First-principles data

| Formula | Symmetry | Case | Theory | ΔE_f [eV/atom] |
|---|---|---|---|---|
| ReSb2O5 | C2, No. 5 | - | PBEsol | -1.30 |
| NdFeN2 | P3121 | - | r²SCAN | -0.96 |
| PdSeS | P212121, No. 19 | - | optB86b-vdW | -0.27 |
| SnNiCoLi | F-43m, No. 216 | no spin | r²SCAN | -0.03 |
| silyl bromide | P21/c, No. 14 | - | r2SCAN+rVV10 | -0.24 |
| Al8YLi4 | I4/mmm, No. 139 | - | PBE | -0.21 |
| Li4SiB | R-3m, No. 166 | - | PBE | -0.13 |
| La2Te | I4/mmm, No. 139 | - | r2SCAN+rVV10 | -1.24 |